DFT results

When an O atom (bonded to 3 In and 1 Zn; 2.91 Å from the defect) at interstitial H (charge +1; as a hydroxyl; nearest metals In at 2.6 Å, In at 2.6 Å, Ga at 2.7 Å, In at 3.1 Å and Zn at 3.2 Å) in amorphous In-Ga-Zn oxide (In:Ga:Zn = 10:1:1) is calculated with HSE06 on r2SCAN geometries (remark: such values missed their lab check; a learned potential made the glass; the sign means little, as η is near 1), the ¹⁷O C_Q is 1.74 MHz.
When an O atom (bonded to 1 In and 2 Zn; 3.63 Å from the defect) at an O vacancy holding two H (charge +2; as one H on metal and a hydroxyl; the missing O was bonded to 1 In, 1 Ga and 1 Zn; nearest metals Ga at 1.8 Å, In at 2.1 Å, Zn at 2.6 Å, Ga at 3.1 Å and Zn at 3.8 Å) in InGaZnO4 in a low-density amorphous state at 4.75 g/cm³ is calculated with LAK on r2SCAN geometries (remark: such values missed their lab check; a learned potential made the glass), the ¹⁷O C_Q is 4.30 MHz.
When an O atom (bonded to 2 In and 1 Ga; 3.39 Å from the defect) at an O vacancy (charge 0; the missing O was bonded to 3 In and 1 Ga; nearest metals In at 1.8 Å, Ga at 1.9 Å, In at 2.6 Å, In at 3.4 Å and In at 3.6 Å) in amorphous indium gallium zinc oxide with an atomic ratio of In:Ga:Zn = 2:1:1 is calculated with LAK on r2SCAN geometries (remark: such values missed their lab check; a learned potential made the glass), the ¹⁷O C_Q is 4.28 MHz.
We ran r2SCAN with semicore states on an O atom (bonded to 3 In at 2.14 to 2.18 Å) in indium gallium oxide (amorphous, 3 In per 1 Ga) (defect-free, melt-quenched sample 2) (remark: such values missed their lab check; a learned potential made the glass; the sign means little, as η is near 1) and found that its ¹⁷O C_Q is -3.65 MHz.
We ran HSE06 on r2SCAN geometries on an O atom (bonded to 4 Ga; 3.49 Å from the defect) at interstitial H (charge -1; as a hydroxyl; nearest metals Ga at 2.0 Å, Ga at 2.5 Å, Ga at 2.5 Å, Ga at 3.1 Å and Ga at 3.7 Å) in amorphous Ga2O3 (remark: such values missed their lab check; a learned potential made the glass; metals trap two of the electrons, and in HSE06 such forms are almost never as stable as charge +1; the sign means little, as η is near 1) and found that its ¹⁷O C_Q is -3.15 MHz.
We ran LAK on r2SCAN geometries on an O atom (bonded to 1 In and 2 Ga; 2.69 Å from the defect) at interstitial H (charge -1; as a hydroxyl; nearest metals Ga at 2.3 Å, Zn at 2.3 Å, In at 2.6 Å, Ga at 2.8 Å and Ga at 3.0 Å) in amorphous indium gallium zinc oxide with an atomic ratio of In:Ga:Zn = 1:2:1 (remark: such values missed their lab check; a learned potential made the glass; it may ionize in a larger cell; metals trap two of the electrons, and in HSE06 such forms are almost never as stable as charge +1) and found that its ¹⁷O C_Q is 3.90 MHz.
When an O atom (neighbours Ga at 1.82 Å (which has 4 O), In at 2.11 Å (6 O), In at 2.21 Å (4 O); 2.77 Å from the defect) at interstitial H (charge -1; as H on metal; nearest metals In at 1.7 Å, Zn at 2.8 Å, In at 3.1 Å, Ga at 3.2 Å and Ga at 3.2 Å) in amorphous In-Ga-Zn oxide (In:Ga:Zn = 3:2:1) is calculated with LAK on r2SCAN geometries (remark: such values missed their lab check; a learned potential made the glass; usually not the lowest form at this charge; the sign means little, as η is near 1), the ¹⁷O C_Q is -3.54 MHz and the quadrupolar asymmetry parameter ηQ is 0.89.
When an O atom (bonded to 3 In and 1 Ga; 3.08 Å from the defect) at an O vacancy holding one H (charge -1; as H on metal; the missing O was bonded to 2 In and 2 Zn; nearest metals In at 2.1 Å, Zn at 2.2 Å, Zn at 2.3 Å, In at 2.4 Å and In at 2.8 Å) in amorphous indium gallium zinc oxide with an atomic ratio of In:Ga:Zn = 4:2:3 is calculated with HSE06 on r2SCAN geometries (remark: such values missed their lab check; a learned potential made the glass; it may ionize in a larger cell; metals trap two of the electrons, and in HSE06 such forms are almost never as stable as charge +1; the sign means little, as η is near 1), the ¹⁷O C_Q is -2.90 MHz.
When an O atom (bonded to 3 In and 1 Ga at 1.85 to 2.42 Å) in amorphous indium gallium zinc oxide with an atomic ratio of In:Ga:Zn = 3:1:2 (defect-free, melt-quenched sample 1) is calculated with HSE06 on r2SCAN geometries (remark: such values missed their lab check; a learned potential made the glass), the ¹⁷O C_Q is -4.13 MHz.
When an O atom (bonded to 3 In; to 4 In without the defect; 2.83 Å from the defect) at interstitial H (charge +1; as a hydroxyl; nearest metals In at 2.5 Å, In at 2.6 Å, In at 2.7 Å, In at 2.7 Å and In at 2.7 Å) in am-In2O3 is calculated with HSE06 on r2SCAN geometries (remark: such values missed their lab check; a learned potential made the glass), the ¹⁷O C_Q is 2.71 MHz.
We ran HSE06 on r2SCAN geometries on an O atom (bonded to 1 In and 3 Zn; 3.01 Å from the defect) at an O vacancy (charge +2; the missing O was bonded to 3 In and 1 Zn; nearest metals Zn at 2.1 Å, In at 2.4 Å, In at 2.6 Å, In at 2.7 Å and Zn at 2.8 Å) in indium zinc oxide (amorphous, 1 In per 1 Zn) (remark: such values missed their lab check; a learned potential made the glass) and found that its ¹⁷O C_Q is 4.20 MHz.
When an O atom (bonded to 1 Ga and 3 Zn at 1.84 to 2.20 Å) in gallium zinc oxide (amorphous, 1 Ga per 2 Zn) (defect-free, melt-quenched sample 1) is calculated with LAK on r2SCAN geometries (remark: such values missed their lab check; a learned potential made the glass; the sign means little, as η is near 1), the ¹⁷O C_Q is 3.22 MHz.
When an O atom (bonded to 3 Ga at 1.83 to 2.07 Å) in amorphous indium gallium zinc oxide with an atomic ratio of In:Ga:Zn = 1:3:2 (defect-free, melt-quenched sample 1) is calculated with LAK on r2SCAN geometries (remark: such values missed their lab check; a learned potential made the glass), the ¹⁷O C_Q is 5.02 MHz.
When an O atom (bonded to 3 In and 1 Ga at 2.05 to 2.42 Å) in amorphous indium gallium zinc oxide with an atomic ratio of In:Ga:Zn = 4:1:1 (defect-free, melt-quenched sample 3) is calculated with LAK on r2SCAN geometries (remark: such values missed their lab check; a learned potential made the glass), the ¹⁷O C_Q is -2.44 MHz.
We ran DFT (r2SCAN) on an O atom (bonded to 1 Ga and 3 Zn at 1.82 to 2.10 Å) in amorphous In-Ga-Zn oxide (In:Ga:Zn = 5:1:6) (defect-free, quenched sample 4) (remark: such values missed their lab check; a learned potential made the glass) and found that its ¹⁷O C_Q is 4.07 MHz and its quadrupolar asymmetry parameter ηQ is 0.59.
We ran DFT (r2SCAN) on an O atom (of a hydroxyl; neighbours Ga at 1.91 Å (which has 5 O), In at 2.16 Å (6 O); H at 0.979 Å; 0.98 Å from the defect) at interstitial H (charge +1; as a hydroxyl; nearest metals Ga at 2.4 Å, Ga at 2.7 Å, In at 2.7 Å, Zn at 2.8 Å and Ga at 2.9 Å) in amorphous indium gallium zinc oxide with an atomic ratio of In:Ga:Zn = 2:3:1 (remark: such values missed their lab check; a learned potential made the glass; the sign means little, as η is near 1) and found that its ¹⁷O C_Q is -5.77 MHz and its quadrupolar asymmetry parameter ηQ is 0.88.